DFT results

With HSE06, we obtain for the nitrogen-carbon pair (N(O)–C(O)) in corundum (Al₂O₃) (charge +2, spin 1/2, about C1 symmetry, nucleus: Al with 5 O at 1.84 to 1.99 Å and 1 C at 2.15 Å, 2.15 Å from the atom with the most spin) (remark: the isotropic part lacks core polarization) a ²⁷Al isotropic hyperfine coupling constant of 32.0 MHz and a ²⁷Al anisotropic hyperfine constant b (A∥ = a + 2b) of 6.54 MHz.